DFT results

| formula | space group | case | functional | remark | result |
|---|---|---|---|---|---|
| La2Ir3AgSb4 | P-4m2 | Pt substituting for Ir (4-fold site), 1 in 12 | hybrid DFT (HSE06) | - | density of states within about 0.4 eV of the Fermi level 0.333 states/eV per atom |
| Pt-Ag-Zn compound Pt2AgZn2 | P4/mbm | (100) slab, 7.3 Å thick | DFT (r2SCAN) | - | density of states within about 0.2 eV of the Fermi level 0.268 states/eV per atom |
| Si2Se | - | neutral silicon-on-selenium antisite defect (Si_Se) in a sheet, supercell of 24 atoms | hybrid DFT (HSE06) | - | ionization energy 5.42 eV |
| Pd-In compound Pd3In | Pmmn | - | PET-OMat-S (machine-learned potential) | without LO-TO splitting | highest zone-center phonon frequency 190 cm-1 |
| α-polonium | - | (110) slab, 11.7 Å thick | PET-MAD-S 1.6 (machine-learned potential) | - | surface energy 0.33 J/m2 |
| Ca-Y-Ga compound Ca2YGa6 | P6/mmm | - | DFT (LDA) | - | formation energy -0.60 eV/atom |
| Nb-Pd compound Nb3Pd | Cmmm | (010) slab, 8.7 Å thick | HSE12s | - | calculated band gap 0.00 eV |
| Sn-Hg-Bi compound Sn2HgBi2 | P4/mbm | - | HISS+SOC | - | density of states within about 0.2 eV of the Fermi level 0.396 states/eV per atom |